Fe4CoPt3 (space group I4/mmm, tetragonal) | r²SCAN | reflectance at a wavelength of 450 nm 59 % | reflectance at a wavelength of 550 nm 59 % | reflectance at a wavelength of 633 nm 58 % | reflectance at a wavelength of 650 nm 57 %
BaErCuTe2Se (space group Cmcm, orthorhombic) | r2SCAN+rVV10 | effective mass of electrons along the crystallographic a axis 0.27 mₑ | electron m* (∥ b) 0.61 mₑ | effective electron mass in the c direction 0.74 mₑ
CuPO4 (space group P21/c, monoclinic) | r²SCAN | mean Bader atomic volume of copper 9.0 Å3 | mean Bader atomic volume of phosphorus 2.8 Å3 | mean Bader atomic volume of oxygen 13.9 Å3
CaLa3Pt3 (space group R-3, rhombohedral) | r²SCAN | shortest La–Pt bond length 2.92 Å | shortest Ca–Pt bond length 2.95 Å
HfTi4Mn (space group C2/m, monoclinic) | r²SCAN | real part of the relative permittivity at 633 nm 5.6 | imaginary permittivity ε″ at 633 nm 28
LiTlMoO4 (space group Cm, monoclinic) | r2SCAN shifted to the HSE06 gap | refractive index n (λ → ∞) 1.93 | high-frequency dielectric constant 3.71 | index of refraction n for 589 nm light 1.98 | Δn(λ → ∞) 0.011 | birefringence value (Δn) at λ = 589 nm 0.014 | Abbe number V_d 25
SrSb2O4 (space group C2/m) | r2SCAN+rVV10 | incompressibility 25 GPa
Cu2Br13 (space group P-1, triclinic) | r2SCAN+rVV10 | distance to the convex hull 71 meV/atom | energy of cohesion 1.93 eV atom⁻¹ | theoretical density 4.22 g/cm3
C13H14BrNO4 (space group C2, monoclinic) | r2SCAN+rVV10 | m_h* along b 14 mₑ | c-axis hole mass m_h,c 18 mₑ
Rh3In2Se2 (space group R-3m, rhombohedral) | r²SCAN | EFG tensor eigenvalue V_zz for Rh 1.85 ×10²¹ V/m² | Rh quadrupolar asymmetry parameter η_Q 0.59 | EFG tensor eigenvalue V_zz for Se -8.14 ×10²¹ V/m² | Se quadrupolar asymmetry parameter η_Q 0.00
RhPt6Ag (space group P4/mmm, tetragonal) | r²SCAN | CIE L* 89 | a* 0.00 | colour coordinate b* 3 | CIELAB chroma C* 3
VRu2Ir (space group P1, triclinic) | HSE | calculated band gap 0.00 eV
Ag(HF2)2 (space group Fddd, orthorhombic) | r2SCAN+rVV10 | EFG tensor eigenvalue V_zz for Ag -16.5 ×10²¹ V/m² | Ag quadrupolar asymmetry parameter η_Q 0.27 | EFG tensor eigenvalue V_zz for H 1.10 ×10²¹ V/m² | H quadrupolar asymmetry parameter η_Q 0.12 | H quadrupolar coupling magnitude 0.076 MHz | maximum hydrogen nuclear quadrupole resonance (NQR) frequency 0.059 MHz
lanthanum nickel carbide (LaNiC2) (space group Amm2, orthorhombic) | r²SCAN | reflectance at a wavelength of 450 nm 37 % | reflectance at a wavelength of 550 nm 36 % | reflectance at a wavelength of 633 nm 38 % | reflectance at a wavelength of 650 nm 40 %
C24H12B2N4S4 (space group P-1) | r2SCAN+rVV10 | distance to the convex hull 362 meV/atom | energy of cohesion 5.47 eV atom⁻¹ | theoretical density 1.54 g/cm3
thallium nickelate (TlNiO3) (space group Pnma, orthorhombic) | r2SCAN+U | shortest Ni–O bond length 1.96 Å | shortest Tl–O bond length 2.22 Å